DFT results

Crystal & System & Theory & Remark & Result \\
\hline
homogeneous gas reaction in which MoH(O)₂Br and BH₃ swap ligands to yield MoH₂(O)₂ and BH₂Br & - & r²SCAN-D4//ωB97X-D3(BJ) & not checked against measurements & reaction enthalpy at 298 K 68.9 kJ/mol \\
orthorhombic Hf0.5Zr0.5O2(100) on amorphous SiO2 & O vacancy with added 2 H (charge -2; 0.1 Å into the amorphous SiO2 from the interface; nearest its centre are Si at 1.0 Å, H at 1.4 Å and H at 1.5 Å) in a stack & PBEsol on HSE06 geometries & atoms' shifts narrowly missed their lab check; one small model of the interface; the alloy is an ordered stand-in & initial-state O 1s binding-energy shift caused by the defect (one atom 3.6 Å from the defect's centre, the lower in value of 2 sorts there) -0.67 eV; initial-state O 1s binding-energy shift caused by the defect (one atom 3.6 Å from the defect's centre, the higher in value of 2 sorts there) -0.51 eV; initial-state O 1s binding-energy shift caused by the defect (one atom 3.7 Å from the defect's centre) -0.71 eV; initial-state O 1s binding-energy shift caused by the defect (one atom 3.8 Å from the defect's centre) -0.48 eV; initial-state O 1s binding-energy shift caused by the defect (one atom 3.9 Å from the defect's centre, the lower in value of 2 sorts there) -0.47 eV; initial-state O 1s binding-energy shift caused by the defect (one atom 3.9 Å from the defect's centre, the higher in value of 2 sorts there) -0.38 eV \\
CH₃C(ads) → CH₃(ads) + C(ads) on mixed-terminated (Si/Ti) Ti₅Si₃(0001) & - & harmonic transition-state theory on optB88-vdW//rev-vdW-DF2 & the same calculation in rev-vdW-DF2 missed its lab check on barriers; the program warned about an electronic state; an adsorbed atom has sunk below the surface; the barrier may be far too high, as the top wasn't joined to the reactant; no saddle, as the path falls straight to the products & log10 of the backward rate constant in s⁻¹ (300 °C, per site at unit coverages) -21.0 \\
single Cl atom on a freestanding 1H-WSe₂ monolayer with one Se vacancy in the top surface & where it ends up when dropped from above & RPBE-D3(0) on r²SCAN+rVV10 geometries & - & net spin moment 1 μB \\
Ge dangling bond backed by two Si and one Ge near the interface of SiO₂ on relaxed Si₀.₂₅Ge₀.₇₅(001) & 0.9 Å into the Si0.25Ge0.75 from interface 1, total charge 0, reaction: Ge-H + H′2 → Ge-H′ + HH′ & r²SCAN + harmonic transition-state theory & one path at one site in one model; only H's modes are counted; no tunnelling; the same calculation in HSE06 missed its lab check & kinetic isotope effect on the forward rate, hydrogen over deuterium (at 125 °C) 3.1; kinetic isotope effect on the forward rate, hydrogen over deuterium (at 400 °C) 2.5 \\
gas-phase ligand exchange Rh(Me-amd)(CO)2 + AlCl3 → RhCl(CO)2 + Al(Me-amd)Cl2 & Me-amd: N,N'-dimethylacetamidinate & transition-state theory with Eckart tunneling on PW6B95-D3(BJ)//ωB97X-D3(BJ) & not checked against measurements; in ωB97M-V at 300 °C it's limited by collisions, so only an upper bound; overstated, as the saddle lies below the reactants; the pair may be trapped as a complex & log10 of the rate constant in cm³ molecule⁻¹ s⁻¹ (100 °C, high-pressure limit) -9.6; log10 of the rate constant in cm³ molecule⁻¹ s⁻¹ (200 °C, high-pressure limit) -9.6; log10 of the rate constant in cm³ molecule⁻¹ s⁻¹ (300 °C, high-pressure limit) -9.5; log10 of the rate constant in cm³ molecule⁻¹ s⁻¹ (400 °C, high-pressure limit) -9.5 \\
bare InN(10-10) & reaction H2O(g) → OH* + H* (dissociative adsorption; OH goes to the In atom and H to the N atom) at two top atoms that face each other across a trough (bare In and bare N), surface cell area 1.61 nm² & r²SCAN+rVV10 & not checked against measurements & adsorption energy before reaction (negative if bound) -0.87 eV; reaction energy (from the separated reactants to the product) -2.09 eV \\
the reaction Mo(CO)6* → Mo(CO)5* + CO* on Si-terminated tetragonal MoSi2(112) precovered with 4.8 I per nm² & 1.65 nm² cell & optB88-vdW//rev-vdW-DF2 & the same calculation in rev-vdW-DF2 missed its lab check on clean surfaces' barriers; it binds differently on the clean surface & energy of the transition state less that on the clean surface, both relative to the gas 0.75 eV \\
hydroxylated α-Al₂O₃ (0001) facet with bridge-bonded OH at a surface concentration of 15.3/nm² & Ru atom (in a molecule with no bond to the surface; bonded to 10 C) of intact adsorbed (2,4-dimethylpentadienyl)(ethylcyclopentadienyl)ruthenium, adsorbed at an areal density of 0.73/nm² & r²SCAN+rVV10 & - & shortest bond length Ru-C 2.15 Å; longest bond length Ru-C 2.23 Å; height above the adsorbate-free surface's top heavy atom 3.8 Å \\
hydroxylated hexagonal La₂O₃(0001) (10.0 OH/nm²) & surface O atom (bonded to H and 2 La; accepting an H bond from O; 0.2 Å above the adsorbate-free surface's top heavy atom) beside the adsorbed product of the step O-Ta(NMe2)4* + H2O → O-Ta(NMe2)3(OH)* + HNMe2 (earlier: Ta(NMe2)5 binds at O-H and loses NMe2 as HNMe2), adsorbed at an areal density of 0.83/nm² & r²SCAN+rVV10 & one of several forms of this termination; the surface is metastable, as it has a lower form; the product may have lower forms & bond length O-H 0.96 Å; bond length O-La 2.49 Å; hydrogen-bond length from H to its acceptor (accepted from O) 2.09 Å \\
Zr-doped wurtzite AlN with Zr on 6.25% of cation sites and charge-compensating vacancies on 2.08% of cation sites & (0001) thin film, -1% epitaxial strain, one Al₄₄Zr₃N₄₈ SQS supercell, lowest unconstrained path found for ferroelectric switching of 48 f.u. & GGA-PBEsol & not checked against measurements & switching barrier 74.9 meV per formula unit \\
amorphous InGaO_x (In/Ga = 2/1) & O atom (bonded to 3 In and 1 Ga; 2.39 Å from the defect) at an O vacancy (charge +2; the missing O was bonded to 2 In and 1 Ga; nearest metals Ga at 1.9 Å, In at 2.5 Å, In at 2.8 Å, In at 3.2 Å and In at 3.6 Å) & r²SCAN & such values missed their lab check; a learned potential made the glass; includes a lasting rearrangement of the glass & quadrupole coupling C_Q of ¹⁷O -3.41 MHz; field-gradient asymmetry η 0.71 \\